Calculated properties

| Crystal | Symmetry | Method | Result |
|---|---|---|---|
| CaTeO4 (calcium tellurate) | #88 | DFT (r2SCAN) | electron density-of-states effective mass 0.48 m0; conduction band effective density of states Nc at 300 K 8.3e+18 cm⁻³; energy difference between the first and second conduction bands 2.00 eV; hole effective mass 6.5 m0; density of states effective mass of holes 15 m0; valence-band effective DOS at 300 K 1.5e+21 cm⁻³ |
| Ba1 Ce1 Rb2 S4 | #74 | r2SCAN+rVV10 | electron density-of-states effective mass 24 m0; conduction band effective density of states Nc at 300 K 2.9e+21 cm⁻³; energy difference between the first and second conduction bands 0.00 eV; hole effective mass 1.2 m0; density of states effective mass of holes 1.1 m0; valence-band effective DOS at 300 K 3e+19 cm⁻³ |
| Rb2PbO2 | P-1 | r2SCAN+rVV10 | electron density-of-states effective mass 0.88 m0; conduction band effective density of states Nc at 300 K 2.1e+19 cm⁻³; energy difference between the first and second conduction bands 0.57 eV; hole effective mass 3.1 m0; density of states effective mass of holes 3.5 m0; valence-band effective DOS at 300 K 1.7e+20 cm⁻³ |
| Er1 Ho1 N4 Y2 | #10 | DFT (r2SCAN) | electron density-of-states effective mass 0.60 m0; conduction band effective density of states Nc at 300 K 1.2e+19 cm⁻³; energy difference between the first and second conduction bands 0.00 eV; hole effective mass 0.51 m0; density of states effective mass of holes 1.2 m0; valence-band effective DOS at 300 K 3.4e+19 cm⁻³ |
| Cs2 Hg1 S4 Ti1 | #70 | r2SCAN+rVV10 | electron density-of-states effective mass 7.3 m0; conduction band effective density of states Nc at 300 K 4.9e+20 cm⁻³; energy difference between the first and second conduction bands 0.00 eV; hole effective mass 2.0 m0; density of states effective mass of holes 5.7 m0; valence-band effective DOS at 300 K 3.4e+20 cm⁻³ |
| ZrO2 (zirconium oxide) | #62 | DFT (r2SCAN) | electron density-of-states effective mass 4.3 m0; conduction band effective density of states Nc at 300 K 2.3e+20 cm⁻³; energy difference between the first and second conduction bands 0.00 eV; hole effective mass 2.8 m0; density of states effective mass of holes 4.8 m0; valence-band effective DOS at 300 K 2.7e+20 cm⁻³ |
| Cu1 O6 Ra2 W1 | #139 | DFT (r2SCAN) | electron density-of-states effective mass 8.3 m0; conduction band effective density of states Nc at 300 K 6e+20 cm⁻³; energy difference from the first conduction band to the next with the same spin 1.76 eV; hole effective mass 2.6 m0; density of states effective mass of holes 12 m0; valence-band effective DOS at 300 K 1.1e+21 cm⁻³ |
| Br4 Cs1 Li1 Rb2 | #63 | r2SCAN+rVV10 | electron density-of-states effective mass 0.39 m0; conduction band effective density of states Nc at 300 K 6.2e+18 cm⁻³; energy difference between the first and second conduction bands 0.59 eV; hole effective mass 6.0 m0; density of states effective mass of holes 8.2 m0; valence-band effective DOS at 300 K 5.9e+20 cm⁻³ |
| Ba1 La2 Mn1 Se5 | #140 | r2SCAN+rVV10 | electron density-of-states effective mass 0.56 m0; conduction band effective density of states Nc at 300 K 1e+19 cm⁻³; energy difference from the first conduction band to the next with the same spin 0.40 eV; hole effective mass 1.6 m0; density of states effective mass of holes 3.5 m0; valence-band effective DOS at 300 K 1.7e+20 cm⁻³ |
| C6H6AsBrO3 | #14 | r2SCAN+rVV10 | electron density-of-states effective mass 9.1 m0; conduction band effective density of states Nc at 300 K 6.9e+20 cm⁻³; energy difference between the first and second conduction bands 0.00 eV; hole effective mass 5.2 m0; density of states effective mass of holes 7.5 m0; valence-band effective DOS at 300 K 5.2e+20 cm⁻³ |
| Ag2Pb2US6 | C2/m | r2SCAN+rVV10 | electron density-of-states effective mass 24 m0; conduction band effective density of states Nc at 300 K 2.9e+21 cm⁻³; energy difference between the first and second conduction bands 0.23 eV; hole effective mass 0.83 m0; density of states effective mass of holes 1.4 m0; valence-band effective DOS at 300 K 4e+19 cm⁻³ |
| Br4 Ca1 Cs2 | #139 | r2SCAN+rVV10 | electron density-of-states effective mass 0.39 m0; conduction band effective density of states Nc at 300 K 6e+18 cm⁻³; energy difference between the first and second conduction bands 0.16 eV; hole effective mass 5.5 m0; density of states effective mass of holes 6.7 m0; valence-band effective DOS at 300 K 4.3e+20 cm⁻³ |
| C13H15IO4 | #1 | r2SCAN+rVV10 | electron density-of-states effective mass 3.4 m0; conduction band effective density of states Nc at 300 K 1.6e+20 cm⁻³; energy difference between the first and second conduction bands 0.06 eV; hole effective mass 12 m0; density of states effective mass of holes 8.3 m0; valence-band effective DOS at 300 K 6e+20 cm⁻³ |
| Sr5FeTi4O15 | C2/m | r2SCAN+U | electron density-of-states effective mass 6.8 m0; conduction band effective density of states Nc at 300 K 4.4e+20 cm⁻³; energy difference from the first conduction band to the next with the same spin 1.37 eV; hole effective mass 2.5 m0; density of states effective mass of holes 4.1 m0; valence-band effective DOS at 300 K 2.1e+20 cm⁻³ |
| CsCmMo2O8 | #49 | DFT (r2SCAN) | electron density-of-states effective mass 4.2 m0; conduction band effective density of states Nc at 300 K 2.2e+20 cm⁻³; energy difference from the first conduction band to the next with the same spin 0.02 eV; hole effective mass 12 m0; density of states effective mass of holes 10 m0; valence-band effective DOS at 300 K 8.1e+20 cm⁻³ |
| Na2Bi5AuO11 | P4/mbm | DFT (r2SCAN) | electron density-of-states effective mass 0.49 m0; conduction band effective density of states Nc at 300 K 8.7e+18 cm⁻³; energy difference between the first and second conduction bands 0.29 eV; hole effective mass 1.2 m0; density of states effective mass of holes 3.1 m0; valence-band effective DOS at 300 K 1.4e+20 cm⁻³ |